First-principles data

Calculations on Ti4FeCu (space group P4/mmm) with DFT (r2SCAN) yield a states at the Fermi level per eV per atom of its element (Ti 3d) of 0.54, a states at the Fermi level per eV per atom of its element (Fe 3d) of 0.42 and a states at the Fermi level per eV per atom of its element (Cu 3d) of 0.079.
Calculations on Mg5Cu2Ga5 (space group C2/m) with DFT (r2SCAN) yield a states at the Fermi level per eV per atom of its element (Cu 3d) of 0.088, a states at the Fermi level per eV per atom of its element (Ga 4s) of 0.073 and a states at the Fermi level per eV per atom of its element (Ga 4p) of 0.46.